r2SCAN+rVV10 gives the short-circuited Rh/o-Hf<sub>0.5</sub>Zr<sub>0.5</sub>O<sub>2</sub>/Rh heterostructure (polar Pca2_1 phase, all layers (111)-oriented) (6 cation planes thick, ordered alloy, fcc Rh strained to fit the film, abrupt single-domain model, polarization counted from cubic fluorite, with 1/2 O removed and 1/2 N added for each outermost cation at its top interface, polarized toward the top interface, at the interface that the polarization points toward) (remark: not checked against measurements) a 2D density of Zr(film)···Rh(electrode) close contacts of 19.9 per nm², a shortest distance from a film zirconium atom to an electrode rhodium atom of 2.65 Å, a mean contact distance between the film's zirconium and the electrode's rhodium atoms of 3.30 Å, a 2D density of Hf(film)···Rh(electrode) close contacts of 17.7 per nm², a shortest distance from a film hafnium atom to an electrode rhodium atom of 2.75 Å and a mean contact distance between the film's hafnium and the electrode's rhodium atoms of 3.17 Å.